{"formula": "β-Si₃N₄(101̄0) functionalized with NH₂ at 4.5/nm² and NH at 4.5/nm²", "case": "band of the umbrella of CH3 bonded to Si (3 modes per cell) at the reacting site after the step N-H* + SiMe3(NMe2) → N-SiMe3* + HNMe2, simulation cell of 1.3 nm²", "xc": "r2SCAN+rVV10", "remark": "such values missed their lab check in r2SCAN+rVV10; the product may have lower forms", "intensity-weighted band center in the harmonic approximation [cm⁻¹]": 1265, "harmonic frequency ω of the deuterated analog (D for H) [cm⁻¹]": 1001}
{"formula": "A-La₂O₃", "case": "fluorine-silicon pair (F_O–Si_La), charge +1, spin 1/2, on the O site with 6 La at a mean 2.73 Å, about C1 symmetry, nucleus: La with 7 O at 2.40 to 2.86 Å, 3.8 Å from the atom with the most spin", "xc": "DD-PBE0 on HSE06 geometries", "remark": "hardly checked against measurements for such a metal; this charge is never the stable one; the cell is far too small for this state; the orbital term is left out, and may be large; the isotropic part lacks core polarization", "¹³⁹La isotropic hyperfine coupling constant [MHz]": 33.5, "axial component T of the ¹³⁹La A-tensor (A∥ = a_iso + 2T) [MHz]": 10.9}
{"formula": "amorphous mixed oxide of indium, gallium and zinc in the atomic proportions 2:1:3", "case": "O atom (bonded to 1 In, 1 Ga and 1 Zn; 3.02 Å from the defect) at an O vacancy (charge 0; the missing O was bonded to 2 In and 2 Zn; nearest metals In at 1.3 Å, Zn at 2.1 Å, In at 2.4 Å, Zn at 3.1 Å and Zn at 3.1 Å)", "xc": "LAK on r2SCAN geometries", "remark": "such values missed their lab check; a learned potential made the glass", "¹⁷O NMR quadrupolar coupling parameter C_Q [MHz]": 4.71}
{"formula": "one Hf atom on free-standing monolayer 1H-WSe2 with a vacancy of one W and all its six Se neighbours", "xc": "RPBE on r2SCAN+rVV10 geometries", "remark": "not checked against measurements; may not be converged; the empty opening is metastable; leaving the opening costs more", "barrier to cross the sheet from its landing position [eV]": 0.11}
{"formula": "HfZrO₄", "sg": "Pc, No. 7", "case": "lanthanum-scandium pair (La_Zr–Sc_Hf), polar orthorhombic phase, Hf and Zr in alternate (001) planes, charge -1, spin 1/2, about C1 symmetry, nucleus: Hf with 7 O at 2.03 to 2.26 Å, 3.98 Å from the atom with the most spin", "xc": "r2SCAN on HSE06 geometries", "remark": "this charge is never the stable one; the isotropic part lacks core polarization", "¹⁷⁷Hf Fermi contact hyperfine interaction [MHz]": 12.1, "¹⁷⁷Hf dipolar HFC A_dip (A∥ = A_iso + 2A_dip) [MHz]": 4.25}
{"formula": "amorphous mixed oxide of indium, gallium and zinc in the atomic proportions 1:4:1", "case": "Ga atom (bonded to 4 O; 3.32 Å from the defect) at an O vacancy (charge 0; the missing O was bonded to 2 Ga and 1 Zn; nearest metals Zn at 1.3 Å, Ga at 1.5 Å, Ga at 2.9 Å, Ga at 3.2 Å and Ga at 3.3 Å)", "xc": "r²SCAN", "remark": "such values missed their lab check; a learned potential made the glass", "⁷¹Ga QCC (C_Q) [MHz]": -22.1, "EFG asymmetry parameter η": 0.82}
{"formula": "diamond cubic Si", "sg": "Fd3̄m, No. 227", "case": "zinc-cobalt pair (Zn_Si–Coᵢ), charge-state-specific ground-state geometry", "xc": "HSE06", "ΔV_rel (q = -1, E_F = E_V) [Å³]": 5.1, "relaxation volume for q = -1, E_F at the CBM [Å³]": 7.9, "biaxial strain coefficient of the formation energy ((001) plane, tensile strain positive) in charge state -1, Fermi energy at the valence-band maximum [meV/%]": -39, "strain derivative of the defect formation energy for uniaxial stress along [110] (tensile strain positive), charge state -1, E_F at the VBM, minimum over defect orientations [meV/%]": -27, "upper limit over orientations of the formation energy vs. tensile strain slope, uniaxial stress along [110], charge -1, Fermi energy at the valence band edge [meV/%]": -10}
{"formula": "amorphous Ga-Zn mixed oxide with a molar Ga-to-Zn ratio of 1:1", "case": "Zn atom (neighbours O at 1.97, 1.98 and 2.06 Å; H at 1.62 Å; nearest metal Ga at 3.02 Å; 1.62 Å from the defect) at interstitial H (charge -1; as H on metal; nearest metals Zn at 1.6 Å, Zn at 1.7 Å, Ga at 3.2 Å, Ga at 3.2 Å and Ga at 3.5 Å)", "xc": "r²SCAN", "remark": "not checked against measurements; a learned potential made the glass; usually not the lowest form at this charge; includes a lasting rearrangement of the glass; without the cell's charged background, about 0.2 eV higher per unit of positive charge; with the core hole its sign may differ", "initial-state contribution to the Zn 1s binding energy shift from the average over Zn atoms in the defect-free film [eV]": 0.36, "initial-state chemical shift of the Zn 1s XPS binding energy from the same atom's defect-free value [eV]": 0.34}